First-principles data

crystal; space group; case; theory; remark; result
Mg3Y2As4; P-43m; -; GGA-PBE; -; "wavenumber of the lowest-lying optical phonon at the Brillouin zone centre (negative if imaginary) 70.88 1/cm; orientationally averaged electronic relative permittivity εr,∞ 8.165; zero-frequency electronic refractive index (directional average) 2.857; double refraction (ne − no) 0.000"
orthorhombic Zr₂LaNaO₆; Imm2; +3.6% (001) biaxial strain, out-of-plane dimension fixed; GGA-PBEsol; -; wavenumber of the lowest-lying optical phonon at the Brillouin zone centre (negative if imaginary) -58.27 1/cm
rhombohedral PbBaH₆; R-3m; -; GGA-PBEsol; -; wavenumber of the lowest-lying optical phonon at the Brillouin zone centre (negative if imaginary) -193.9 1/cm
orthorhombic ordered Ge₀.₅Si₀.₅O₂; Cmmm; -0.75% [100] uniaxial strain; GGA-PBEsol; -; "wavenumber of the lowest-lying optical phonon at the Brillouin zone centre (negative if imaginary) 179.1 1/cm; orientationally averaged electronic relative permittivity εr,∞ 3.879"
Cd4P2Se; P-6m2; -; PET-OMAD-S (machine-learned potential); -; wavenumber of the lowest-lying optical phonon at the Brillouin zone centre (negative if imaginary) -67.34 1/cm
rhombohedral GaBP₂; R3m; (0001) biaxial strain, ε = -3%; PET-OMat-S+D3(BJ) (machine-learned potential); -; wavenumber of the lowest-lying optical phonon at the Brillouin zone centre (negative if imaginary) 131.1 1/cm
trigonal AlIn₂As₂Sb; P3m1; (0001) biaxial strain, ε = -0.8%; GGA-PBEsol; -; wavenumber of the lowest-lying optical phonon at the Brillouin zone centre (negative if imaginary) 30.37 1/cm
rhombohedral WLiO₃; R-3c; -; GGA-PBE; -; wavenumber of the lowest-lying optical phonon at the Brillouin zone centre (negative if imaginary) -63.82 1/cm
trigonal Zn₃S₂Se; P3m1; (11-20) biaxial strain, ε = -2.4%; GGA-PBE; -; "wavenumber of the lowest-lying optical phonon at the Brillouin zone centre (negative if imaginary) 51.70 1/cm; orientationally averaged electronic relative permittivity εr,∞ 6.367; zero-frequency electronic refractive index (directional average) 2.523"
rhombohedral Bi2Se3; R-3m; +1% biaxial strain in the (0001) plane; PET-OMat-S+D3(BJ) (machine-learned potential); -; wavenumber of the lowest-lying optical phonon at the Brillouin zone centre (negative if imaginary) 41.61 1/cm
hexagonal ordered InSe₀.₅S₀.₅; P-6m2; -; PET-MAD-S 1.6+D3(BJ) (machine-learned potential); -; wavenumber of the lowest-lying optical phonon at the Brillouin zone centre (negative if imaginary) 19.98 1/cm
Mg2SSe; R-3m; -; GGA-PBEsol; -; wavenumber of the lowest-lying optical phonon at the Brillouin zone centre (negative if imaginary) 136.2 1/cm
tetragonal ordered ZnS₀.₅Se₀.₅; P-4m2; -1.5% strain along [100], no Poisson relaxation; GGA-PBEsol; -; wavenumber of the lowest-lying optical phonon at the Brillouin zone centre (negative if imaginary) 68.31 1/cm
Sn2HfGeAs4; Cm; -; PET-OMAD-S (machine-learned potential); -; wavenumber of the lowest-lying optical phonon at the Brillouin zone centre (negative if imaginary) -54.48 1/cm
hexagonal ZnFeO₂; P-6m2; -; vdW-DF-cx; not the ground state; wavenumber of the lowest-lying optical phonon at the Brillouin zone centre (negative if imaginary) 132.2 1/cm
monoclinic Ge₂Ga₂Te₅; Cm; -; PET-OMat-S (machine-learned potential); -; wavenumber of the lowest-lying optical phonon at the Brillouin zone centre (negative if imaginary) -73.37 1/cm